{"formula": "orthorhombic In2GaAs2Sb", "sg": "Imm2", "case": "-0.75% biaxial strain in the (001) plane", "xc": "DFT-PBE", "V/N [Å³/atom]": 29.6}
{"formula": "orthorhombic ordered W0.5Mo0.5", "sg": "Ama2", "case": "-0.8% biaxial strain in the (010) plane", "xc": "DFT-PBEsol", "V/N [Å³/atom]": 15.7}
{"formula": "tetragonal Pb2ZnS2Te", "sg": "I4mm", "xc": "PET-OMAD-S (machine-learned potential)", "V/N [Å³/atom]": 27.5}
{"formula": "tetragonal AlScTa2O8", "sg": "I-4", "xc": "MACE-MPA-0 (machine-learned potential)", "V/N [Å³/atom]": 10.5}
{"formula": "Fe3Co2Mn", "sg": "P-3m1", "case": "+1.5% biaxial strain in the (0001) plane", "xc": "PET-OMat-S (machine-learned potential)", "V/N [Å³/atom]": 11.5}
{"formula": "orthorhombic ordered Hf0.5Zr0.5NbSi4", "sg": "Imm2", "xc": "DFT-PBEsol", "V/N [Å³/atom]": 15.4}
{"formula": "trigonal CoAgAl", "sg": "P3m1", "case": "+2.4% biaxial strain in the (0001) plane", "xc": "DFT-r2SCAN", "V/N [Å³/atom]": 14.9}
{"formula": "trigonal ZrNb2CN2", "sg": "P3m1", "xc": "DFT-r2SCAN", "V/N [Å³/atom]": 11.4}
{"formula": "tetragonal GaIn2", "sg": "I4/mmm", "xc": "MACE-MPA-0 (machine-learned potential)", "V/N [Å³/atom]": 24.5}
{"formula": "monoclinic ordered Hf0.5Zr0.5Cl4", "sg": "P2", "xc": "PET-OMAD-S+D3(BJ) (machine-learned potential)", "V/N [Å³/atom]": 25.5}
{"formula": "rhombohedral ordered LiTa0.5Nb0.5O3", "sg": "R3", "case": "+3% biaxial strain in the (0001) plane", "xc": "DFT-PBE", "V/N [Å³/atom]": 12.1}
{"formula": "MgZnO2", "sg": "P3m1", "case": "+1.5% biaxial strain in the (0001) plane", "xc": "SevenNet-0 (machine-learned potential)", "V/N [Å³/atom]": 12.5}
{"formula": "monoclinic ordered PdNi3Ge0.5Si3.5", "sg": "Pm", "xc": "DFT-r2SCAN", "V/N [Å³/atom]": 12.8}
{"formula": "tetragonal In6P3As2Sb", "sg": "P-4m2", "case": "at 2 GPa", "xc": "PET-OMAD-S (machine-learned potential)", "V/N [Å³/atom]": 26.8}
{"formula": "cubic Mn6MgInC2", "sg": "Fm-3m", "case": "no spin", "xc": "DFT-PBEsol", "V/N [Å³/atom]": 11.1}
{"formula": "monoclinic CdMnPI", "sg": "Cm", "case": "-1% biaxial strain in the (001) plane", "xc": "DFT (LDA)", "V/N [Å³/atom]": 23.2}
{"formula": "HfNiGe2Si2", "sg": "F222", "xc": "PET-OMat-S (machine-learned potential)", "V/N [Å³/atom]": 15.6}
{"formula": "tetragonal LaAgSb2", "sg": "P4/nmm", "xc": "DFT (LDA)", "V/N [Å³/atom]": 25.3}
{"formula": "TiSi2O6", "sg": "C222", "xc": "PET-OMat-S (machine-learned potential)", "V/N [Å³/atom]": 16.0}
{"formula": "orthorhombic FeCoB", "sg": "Pbcm", "xc": "MACE-MPA-0 (machine-learned potential)", "V/N [Å³/atom]": 8.8}
{"formula": "monoclinic ordered ZnS0.25Se0.75", "sg": "Pm", "xc": "DFT-PBEsol", "V/N [Å³/atom]": 21.6}
{"formula": "rhombohedral ordered Cs0.5Na0.5F", "sg": "R-3m", "xc": "CHGNet 0.3.0+D3(BJ) (machine-learned potential)", "V/N [Å³/atom]": 19.3}
{"formula": "Hf4SnGeSi2O16", "sg": "P-4m2", "case": "-1.6% uniaxial strain along [001]", "xc": "MACE-MPA-0 (machine-learned potential)", "V/N [Å³/atom]": 11.8}
{"formula": "monoclinic ZrSSe", "sg": "C2/m", "case": "+0.75% uniaxial strain along [010]", "xc": "PBE+D3(BJ)", "V/N [Å³/atom]": 23.3}